1. Mn3Si (space group I4/mmm): r2SCAN unscreened plasma energy of free electrons 3.80 eV, least unscreened plasma energy over polarisations 3.28 eV, lowest plasmon 19.05 eV, sunlight absorbed by an opaque piece 46 %, daylight through a 10 nm film 20 %, width of hyperbolic range 0.00 eV
2. Pd₂AgGa₈ (space group No. 12): r2SCAN unscreened plasma energy of free electrons 5.30 eV, least unscreened plasma energy over polarisations 4.56 eV, lowest plasmon 13.60 eV, plasmonic quality −ε1/ε2 at 633 nm 0.58, sunlight absorbed by an opaque piece 26 %, daylight through a 10 nm film 14 %
3. YAsO (space group No. 44): r2SCAN unscreened plasma energy of free electrons 3.62 eV, least unscreened plasma energy over polarisations 1.05 eV, lowest plasmon 1.07 eV, width of clear window above plasmon 0.00 eV, sunlight absorbed by an opaque piece 57 %, daylight through a 10 nm film 32 %
4. Sc8CO3N3 (space group R-3m): r2SCAN unscreened plasma energy of free electrons 3.75 eV, least unscreened plasma energy over polarisations 3.66 eV, lowest plasmon 13.39 eV, sunlight absorbed by an opaque piece 57 %, daylight through a 10 nm film 63 %, width of hyperbolic range 0.00 eV
5. ordered BaZnGe₀.₅Si₀.₅ (space group No. 187): r2SCAN unscreened plasma energy of free electrons 1.99 eV, least unscreened plasma energy over polarisations 1.14 eV, lowest plasmon 10.72 eV, sunlight absorbed by an opaque piece 59 %, daylight through a 10 nm film 41 %, width of hyperbolic range 0.00 eV
6. Y₂Zn₂Al (space group No. 65): r2SCAN unscreened plasma energy of free electrons 4.33 eV, least unscreened plasma energy over polarisations 3.40 eV, lowest plasmon 13.38 eV, plasmonic quality −ε1/ε2 at 633 nm 0.19, sunlight absorbed by an opaque piece 42 %, daylight through a 10 nm film 33 %
7. Ir₂Sn₃ (space group No. 15): r2SCAN unscreened plasma energy of free electrons 2.72 eV, least unscreened plasma energy over polarisations 2.45 eV, lowest plasmon 16.06 eV, sunlight absorbed by an opaque piece 52 %, daylight through a 10 nm film 25 %, width of hyperbolic range 0.00 eV
8. Sc₆C₂NSe₃ (space group No. 12): r2SCAN unscreened plasma energy of free electrons 3.11 eV, least unscreened plasma energy over polarisations 2.48 eV, lowest plasmon 1.04 eV, width of clear window above plasmon 0.59 eV, sunlight absorbed by an opaque piece 65 %, daylight through a 10 nm film 41 %
9. Fe₅ZnAl₂ (space group No. 139): r2SCAN unscreened plasma energy of free electrons 4.82 eV, lowest plasmon 17.34 eV, plasmonic quality −ε1/ε2 at 633 nm 0.30, sunlight absorbed by an opaque piece 38 %, daylight through a 10 nm film 30 %, width of hyperbolic range 0.00 eV
10. Sr2LaAl2O7 (space group I4/mmm): r2SCAN unscreened plasma energy of free electrons 1.39 eV, least unscreened plasma energy over polarisations 0.97 eV, lowest plasmon 1.19 eV, width of clear window above plasmon 0.40 eV, sunlight absorbed by an opaque piece 82 %, daylight through a 10 nm film 95 %
11. Ca₅Ga₂Ge₅ (space group No. 12): r2SCAN unscreened plasma energy of free electrons 2.69 eV, least unscreened plasma energy over polarisations 1.29 eV, lowest plasmon 13.57 eV, sunlight absorbed by an opaque piece 48 %, daylight through a 10 nm film 23 %, width of hyperbolic range 0.41 eV
12. La₃Ni₂In₃ (space group No. 189): r2SCAN unscreened plasma energy of free electrons 3.28 eV, least unscreened plasma energy over polarisations 2.71 eV, lowest plasmon 11.89 eV, plasmonic quality −ε1/ε2 at 633 nm 0.24, sunlight absorbed by an opaque piece 40 %, daylight through a 10 nm film 27 %